## diffusion of the interstitial N along the coincidence interface of Si-terminated NiSi2(111) with N-terminated TiN(111), 7:12 coincidence cell, rotation angle 10.9°, TiN strained by -2.8% and -2.8%
RPBE results
remark: the same calculation in r2SCAN missed its lab check; an idealized interface
[$\bar{1}$01] migration barrier: 1.64 eV
[1$\bar{2}$1] migration barrier: 1.64 eV
lowest-direction migration energy relative to bulk: 1.31 eV
migration barrier in the easiest direction minus the bulk's, plus the segregation energy: -0.55 eV

## alpha-titanium, Ti-vacancy-assisted migration of Ti-site Ta, path: the lowest for long-range travel
RPBE results
diffusion barrier: 0.57 eV

## Ni$_{2}$Al$_{3}$ in P$\bar{3}$m1, No. 164, vacancy-mediated In diffusion, starting from In_Ni + V_Ni, lowest-energy pair with In moved to the Al site
r²SCAN results
remark: not checked against measurements; an upper bound; activation energies built on it missed their lab check
migration barrier within the (001) plane: 2.62 eV
upper bound on the migration barrier for three-dimensional diffusion: 3.03 eV
peak energy of the highest impurity–vacancy exchange step, measured from the most strongly bound impurity–vacancy pair: 1.86 eV

## iridium monosilicide (IrSi) in Pnma, No. 62, vacancy-mediated Ge diffusion, Si sublattice, paired with V_Si, lattice parameters b < a < c
r²SCAN results
remark: not checked against measurements; activation energies built on it missed their lab check
migration barrier E$_{m}$ (∥ [010]): 1.33 eV
upper bound on the migration barrier for three-dimensional diffusion: 1.96 eV
peak energy of the highest impurity–vacancy exchange step, measured from the most strongly bound impurity–vacancy pair: 1.12 eV

## ruthenium monosilicide (RuSi) in Pm$\bar{3}$m, No. 221, migration of the Pt interstitial
PBEsol on r2SCAN geometries results
remark: not checked against measurements
activation energy for migration in three dimensions: 0.54 eV
transition-state solution energy of Pt, highest saddle, vs. elemental bulk Pt: 8.29 eV
E$_{int}$ − E$_{min}$, with E$_{int}$ for the true interstitial and E$_{min}$ for the lowest-energy form, on a host site: 0.26 eV
interstitial migration energy E$_{m}$ along a path that never takes a substitutional site: 0.29 eV

## ruthenium monoaluminide (RuAl) in Pm$\bar{3}$m, No. 221, vacancy-mediated Re diffusion, replacing aluminum, with an aluminum-site vacancy as its partner
PBEsol on r2SCAN geometries results
remark: not checked against measurements; activation energies built on it missed their lab check
activation energy for migration in three dimensions: 4.75 eV
peak energy of the highest impurity–vacancy exchange step, measured from the most strongly bound impurity–vacancy pair: 4.75 eV

## diffusion of the interstitial F along the Σ5 (310)[001] symmetric tilt grain boundary in fluorite NiSi2
RPBE results
remark: not checked against measurements
[001] migration barrier: 1.79 eV
[1$\bar{3}$0] migration barrier: 1.79 eV
lowest-direction migration energy relative to bulk: 0.88 eV
migration barrier in the easiest direction minus the bulk's, plus the segregation energy: -1.25 eV

## rhodium monosilicide (RhSi) in Pnma, No. 62, vacancy-mediated Ca diffusion, Si sublattice, paired with V_Si, lattice parameters b < a < c
PBEsol on r2SCAN geometries results
remark: not checked against measurements; an upper bound; activation energies built on it missed their lab check
migration barrier E$_{m}$ (∥ [010]): 1.93 eV
upper bound on the migration barrier for three-dimensional diffusion: 2.81 eV
peak energy of the highest impurity–vacancy exchange step, measured from the most strongly bound impurity–vacancy pair: 0.48 eV